First-principles data

| Crystal | Case | Theory | Remark | Biaxial strain of the CuBiP2S6 layer [%] | Magnitude of the electrostatic potential step across a lone CuBiP2S6 layer on this lattice [V] | Biaxial strain of the ZrS2 layer [%] |
|---|---|---|---|---|---|---|
| ML ZrS2 atop polar ML CuBiP2S6 | √3×√3 on 1×1 cells, rotated by 30°, the polar layer strained to fit | r²SCAN+rVV10 | not checked against measurements | 1.89 | 0.277 | 0.00 |